DFT results

InNiSr3O6 (C2/c, #15)
functional: r2SCAN+U
elastic constant C46: -11.3 GPa

Rh4CoCa2B4 (Fmmm, #69)
functional: r2SCAN
elastic constant C44: 96.7 GPa
elastic constant C55: 82.0 GPa
elastic constant C66: 87.8 GPa

La2GeS5 (P2_1/c, #14)
functional: r2SCAN+rVV10
elastic constant C44: 22.7 GPa
elastic constant C55: 20.2 GPa
elastic constant C66: 31.0 GPa
elastic constant C15: -6.9 GPa
elastic constant C25: -1.6 GPa
elastic constant C35: 6.8 GPa

AlZn2La3 (P4/mmm, #123)
functional: r2SCAN
elastic constant C11: 68.0 GPa
elastic constant C12: 36.0 GPa
elastic constant C13: 39.5 GPa
elastic constant C33: 68.4 GPa
elastic constant C44: 35.6 GPa
elastic constant C66: 39.9 GPa

Mo6TaTi (Amm2, #38)
functional: r2SCAN
elastic constant C11: 366 GPa
elastic constant C12: 155 GPa
elastic constant C13: 210 GPa
elastic constant C22: 418 GPa
elastic constant C23: 155 GPa
elastic constant C33: 369 GPa

Fe21O23 (P1)
functional: r2SCAN+U
elastic constant C44: 70.5 GPa
elastic constant C55: 65.3 GPa
elastic constant C66: 63.1 GPa
elastic constant C14: 0.6 GPa
elastic constant C15: -4.5 GPa
elastic constant C16: 6.0 GPa

InCu2Se2S (Cc, #9)
functional: r2SCAN
elastic constant C11: 107 GPa
elastic constant C12: 53.8 GPa
elastic constant C13: 47.3 GPa
elastic constant C22: 103 GPa
elastic constant C23: 51.8 GPa
elastic constant C33: 110 GPa

CuCaSr (C2/m, #12)
functional: r2SCAN
elastic constant C11: 26.7 GPa
elastic constant C12: 17.9 GPa
elastic constant C13: 13.0 GPa
elastic constant C22: 36.4 GPa
elastic constant C23: 16.0 GPa
elastic constant C33: 41.5 GPa